## (101) SrCo$_2$Sb$_2$ surface (space group I4/mmm, no. 139), film thickness 4.0 Å
r²SCAN results
calculated band gap: 0.00 eV

## Ta2Ge (space group I4/mcm)
GGA-PBEsol results
mean density of states in a window of roughly ±0.4 eV centred on E$_F$: 0.598 states/eV per atom

## Na$_2$Pb$_2$S$_3$ (space group C2/m, no. 12)
r²SCAN results
calculated minimum direct energy gap: 1.662 eV

## (100) Na$_3$CoO$_2$ surface (space group P4$_2$/mnm, no. 136), film thickness 4.6 Å
HSE results
maximum local spin moment: 1.866 μB

## InAl$_4$P$_4$As (space group R3m, no. 160), neutral As vacancy, 40 atoms per supercell, pure elements as reference
GGA-PBEsol results
ΔE$_f$: 3.75 eV

## (010) MgHgZnTe$_3$ surface (space group Cm, no. 8), film thickness 4.5 Å
r2SCAN+D4 results
electron affinity χ: 3.27 eV

## SnGe (space group P$\bar{4}$m2, no. 115), Sb replacing Ge (next to 2 Ge and 2 Sn), 1/16 substitution
BEEF-vdW results
substitutional energy: 0.07 eV

## Sc$_2$InS (space group R3m, no. 160)
GGA-PBEsol results
incompressibility: 81 GPa

## Fe8Ni (space group I4/mmm), (100) surface, 8.4 Å film
GGA-PBEsol results
surface energy σ: 3.02 J/m2

## W$_2$NCl$_8$ (space group P$\bar{1}$, no. 2), Br replacing Cl (site 4 of 4), 1/24 substitution
DFT-LDA results
remark: doubtful: it includes the strain energy of another functional's geometry
substitutional energy: 0.35 eV

## Cd4HgS2Se3 (space group R3m), (11-20) surface, 8.5 Å film
r²SCAN results
surface energy σ: 0.33 J/m2

## Ta$_2$NbGaN (space group Cmc2$_1$, no. 36)
GGA-PBEsol results
incompressibility: 235 GPa

## (010) Ba$_6$NO$_3$F$_2$ surface (space group C2/m, no. 12), film thickness 11.7 Å
GGA-PBEsol results
work function φ: 2.14 eV

## Ba$_3$V$_2$O$_8$ (space group R$\bar{3}$m, no. 166), As replacing O (5-fold site), 1/16 substitution
DD-r2SCANH results
calculated HOMO-LUMO gap: 2.340 eV
net μ$_{spin}$ per cell: 1 μB
maximum local spin moment: 0.412 μB

## (100) Ba$_2$CdAsBi surface (space group Cmc2$_1$, no. 36), film thickness 4.7 Å
HSE results
VBM depth below vacuum: 2.70 eV

## 2H-NbS$_2$ (space group P6$_3$/mmc, no. 194), Cl replacing S, 1/16 substitution
r²SCAN results
remark: doubtful: the cells may differ in a second way, such as a distortion that only some of them made, so their differences needn't come from the stated change
mean density of states in a window of roughly ±0.4 eV centred on E$_F$: 0.556 states/eV per atom